At the RPBE level, fcc Ir Σ3(112)[1-10] symmetrical tilt grain boundary with Cl solute (one solute atom per 0.72 nm²) (remark: the same calculation in r2SCAN missed its lab check) shows a solute segregation energy to the lowest-energy site from a substitutional site in bulk Ir (negative if bound) of -1.57 eV.
According to r2SCAN meta-GGA, Mn at the Ir(111)/β-Si3N4(0001) coincidence interface (substituting on the most compressed Ir site, one solute atom per 1.60 nm², matched at 25:3 surface cells, rotated by 30°, Si3N4 strained by 3.2% and 3.2%) (remark: not checked against measurements; an idealized interface, with no sites tried inside the Si3N4) has a dopant or impurity segregation energy, bulk Ir substitutional site as zero (negative if trapped) of 0.42 eV.
At the r2SCAN meta-GGA level, Ti at the coincidence interface between Ir(111) and Ti-terminated TiN(111) (substituting on the most open Ir site, one solute atom per 1.02 nm², matched at 16:13 surface cells, rotated by 13.9°, TiN strained by 0.8% and 0.8%) (remark: not checked against measurements; an idealized interface, with no sites tried inside the TiN) shows a dopant or impurity segregation energy, bulk Ir substitutional site as zero (negative if trapped) of 1.58 eV.
According to DFT (PBEsol), interfacial Th in the Ir(111)/SiO2(0001) coincidence interface (crystalline SiO2, α-quartz structure, O-terminated) (one solute atom per 0.83 nm², matched at 13:4 surface cells, rotated by 13.9°, SiO2 strained by -0.4% and -0.4%) (remark: not checked against measurements; an idealized interface, with no sites tried inside the SiO2; the partner has distorted) has a solute segregation energy to the lowest-energy site from a substitutional site in bulk Ir (negative if bound) of -7.49 eV.
At the r2SCAN meta-GGA level, P at the coincidence interface of Ir(111) with bcc Ta(110) (substituting on the most open Ir site, one solute atom per 0.77 nm², matched at 6:5 surface cells, rotated by 19.5°, Ta strained by 0.8% and -1.3%) (remark: not checked against measurements; an idealized interface, with no sites tried inside the Ta) shows a dopant or impurity segregation energy, bulk Ir substitutional site as zero (negative if trapped) of -0.99 eV.
According to r2SCAN meta-GGA, Cl segregant at the Ta-terminated Ir(111)/WC-type TaN(0001) coincidence interface (one solute atom per 1.02 nm², matched at 16:13 surface cells, rotated by 13.9°, TaN strained by 2.7% and 2.7%) (remark: not checked against measurements; an idealized interface, with no sites tried inside the TaN) has a solute segregation energy to the lowest-energy site from a substitutional site in bulk Ir (negative if bound) of -1.29 eV.